Calculated properties

At the rev-vdW-DF2 level, the reaction Ni(dmap)2* + H* → Ni(dmap)* + Hdmap* on Ni(111) (Hdmap: 1-dimethylamino-2-propanol, dmap: 1-dimethylamino-2-propoxide) (remark: the saddle is only one stage's, and another may be higher; DFT didn't follow the whole path) shows a length of the breaking Ni-O bond in the transition state of 1.96 Å, an O-H separation at the saddle point for the nascent bond of 1.44 Å, an absolute value of the transition-state imaginary frequency, frozen slab of 1118 cm^-1, a transition-state net Bader charge of the adsorbate of -0.17 e and a ΔE_ZPE‡ for the forward reaction of -0.09 eV. At the r2SCAN-D4//ωB97X-D3(BJ) level, the formation of the Sn(SiCl3)Cl2⁺/Cl⁻ ion pair in electron collisions with free Sn(SiCl3)Cl3 molecules (remark: not checked against measurements) shows a thermodynamic threshold (T = 0 K) of 7.81 eV.